DFT results

Crystal & Case & Theory & Remark & E_a,rev (from separately adsorbed products) [eV] \\
\hline
HI(ads) → H(ads) + I(ads) on Mo(110) at 10.7 nm⁻² O precoverage & supercell area of 1.12 nm² & rev-vdW-DF2 & this method missed its lab check on clean surfaces' barriers; the layer rearranges into a lower form than its reference; the layer has a lower arrangement that the search missed; the saddle is mainly another motion than the bond's breaking & 2.06 \\